Calculated properties

At the r2SCAN meta-GGA level, the FeB (110) surface (I4$_1$/amd) (6.2 Å thick film) (remark: doubtful: it includes the strain energy of another functional's geometry) shows an E$_{surf}$ of 2.13 J/m².
According to HSE06 hybrid DFT, BaCd2CTe (P3m1) has a calculated smallest direct gap of 0.578 eV.
At the DFT (PBE) level, a neutral Ta-on-Nb antisite in TaNb$_2$C$_3$ (P$\bar{3}$m1) (cell size N$_{atoms}$ = 24) shows an average outward displacement of the defect's nearest neighbors of -0.010 Å and a largest displacement of a host atom of 0.011 Å.
At the DFT (PBEsol) level, Au$_2$In$_3$Sn (R3m) shows a density of states within about 0.2 eV of the Fermi energy of 0.364 states/eV per atom.
At the DFT-LDA level, the A-type Y$_2$O$_3$ (0001) surface (5.9 Å thick film) shows an electron affinity of 2.83 eV. When Y2O3 (Ia-3) is measured, the electron affinity is 1.84 eV.
At the DFT-LDA level, an ultrathin sheet of ordered As$_2$Se$_{2.5}$S$_{0.5}$ (remark: doubtful: it relaxed to a cell whose proportions differ from the given one's by over 8%) shows an E$_{form}$ of 0.01 eV atom⁻¹.
According to r2SCAN meta-GGA, Si$_6$C$_5$Ge (Pmm2) has a b of 9.884 Å, a lattice parameter c of 4.538 Å, a density of 3.595 g/cm3, a mean distance to the closest neighbouring atom of 1.930 Å and a Ge–neighbour distance averaged over the 4 closest atoms of 2.313 Å.
At the DFT (PBE) level, ordered Cd$_{0.5}$Zn$_{0.5}$SnSb$_2$ (I$\bar{4}$) shows a lattice constant a of 6.522 Å and a lattice parameter c of 12.95 Å.